First-principles data

DFT-r2SCAN run on KNaBeGeCl₆ (No. 146) finished: modulus of rigidity (Hill average) = 4.81 GPa, E_VRH = 13.05 GPa, single-crystal elastic constant C11 = 24.75 GPa, single-crystal elastic constant C12 = 13.21 GPa, single-crystal elastic constant C13 = 12.02 GPa, single-crystal elastic constant C33 = 15.88 GPa
DFT-r2SCAN run on MoPd7 (I4/mmm), (100) surface, 9.7 Å film finished: N(E) within ~0.2 eV of EF = 0.936 states/eV per atom
r²SCAN+rVV10 run on ScInTe₃ (No. 36), freestanding sheet, 1 layer finished: mean nearest-neighbour distance = 2.805 angstrom, thickness excluding van der Waals radii = 8.334 angstrom, unit-cell parameter a = 4.274 angstrom, b-axis length = 7.079 angstrom
DFT-r2SCAN run on CaCu₃ (No. 166), substitutional Cd on the Ca site (CdCa), 1 in 8 finished: unit-cell parameter a = 4.113 angstrom, length of lattice vector c = 14.54 angstrom, average distance from the impurity site to the 14 nearest atoms = 3.190 angstrom, ΔV/V (per-atom volumes) = -1.783 %
HSEsol run on double perovskite Ca₂NiWO₆, (010) face, 11.0 Å film finished: calculated energy band gap = 3.22 eV
AM05 run on La₂AgSi, (010) slab, about 9 Å thick (on the ordered crystal's own axes), with Li for the outermost Ag finished: WF = 2.12 eV
BEEF-vdW run on Zn₃Cd₂S₄Se (No. 1) (remark: doubtful: it includes the strain energy of another functional's geometry) finished: formation enthalpy = -0.76 eV atom⁻¹
DFT (LDA) run on NbS3-I (P-1), Zr substituting for Nb (site 2 of 2), 12.5% Zr finished: calculated energy gap between occupied and unoccupied states = 0.000 eV
DFT-PBEsol run on YSc2N (R-3m), (11-20) surface, 4.9 Å film finished: E_surf = 1.46 J m⁻²
DFT-r2SCAN run on CoPd₃Zr₂Si₄ (No. 21) finished: ν_VRH = 0.304, aggregate compressional wave velocity VP = 6.089 km s⁻¹, polycrystalline transverse sound velocity = 3.233 km s⁻¹, Debye temperature from elastic constants = 433.6 K
HSE12 run on Fe₅Pt₂Pd₂Ni (No. 99), (110) face, 7.5 Å film finished: N(E) within ~0.2 eV of EF = 0.225 states/eV per atom, spin polarization near the Fermi level = -4.24 %, largest local magnetic moment (spin contribution) = 3.596 μB
r²SCAN+D3(BJ) run on LiInSi2O6 (C2/c), (001) surface, 5.1 Å film finished: VBM depth below vacuum = 6.25 eV
DFT-r2SCAN run on Ti8C4N3O (R-3m), Cl substituting for C (site 1 of 2), 1 in 8 finished: unit-cell parameter a = 6.116 angstrom, length of lattice vector c = 14.99 angstrom, average distance from the impurity site to the 6 nearest atoms = 2.332 angstrom, ΔV/V (per-atom volumes) = 2.901 %
DFT-PBEsol run on K₂NiPbN₆O₁₂ (No. 202), neutral O-site vacancy (VO), 44-atom cell, from the pure elements finished: ΔEf = 2.35 eV
DFT-r2SCAN run on strontium metasilicate (No. 221), substitutional Nb on the Si site (NbSi), 12.5% Nb finished: unit-cell parameter a = 3.714 angstrom, average distance from the impurity site to the 6 nearest atoms = 2.010 angstrom, ΔV/V (per-atom volumes) = 4.679 %
DFT-r2SCAN run on BaZnGa (P-6m2), Li substituting for Ga, 1 in 8 finished: unit-cell parameter a = 4.446 angstrom, length of lattice vector c = 5.109 angstrom, average distance from the impurity site to the 3 nearest atoms = 2.820 angstrom, ΔV/V (per-atom volumes) = 1.648 %
vdW-DF2 run on SnGeS₂Se₂ (No. 11), substitutional In on the Sn site (InSn), 1 in 4 (remark: doubtful: the moment doesn't fit the electron count, so bands are partly filled on this k-mesh) finished: total spin moment per cell = 0.778 μB, largest local magnetic moment (spin contribution) = 0.211 μB
DFT-HSE06 run on Mg₂CdZnS₄ (No. 121), substitutional Hg on the Cd site (HgCd), 1 in 5 finished: ΔE_sub = 1.07 eV
DFT-PBEsol run on Ba2Pd4SbS7 (P1), middle pair (remark: doubtful: the reference from which the result counts may be unsound) finished: defect–defect interaction energy (negative if attractive) = -0.725 eV
DFT-PBEsol run on Au₃Ag₂Zn₂ (No. 12), (001) face, 18.9 Å film finished: N(E) within ~0.2 eV of EF = 0.312 states/eV per atom
DFT-PBEsol run on Fe7Pt6 (R-3m), (10-11) surface, 4.1 Å film finished: WF = 4.98 eV
v2-sregTM run on Co₂AlGe₂ (No. 164), (0001) face, 14.1 Å film finished: calculated energy band gap = 0.00 eV
DFT-r2SCAN run on InGa₂N₂As (No. 44), (010) face, 3.6 Å film finished: mean nearest-neighbour distance = 2.007 angstrom, slab thickness between the outermost nuclei = 6.231 angstrom, minimum interatomic distance = 1.860 angstrom
DFT-HSE06 run on Ag₂CuAl₄ (No. 44), (010) face, 5.8 Å film finished: calculated energy band gap = 0.00 eV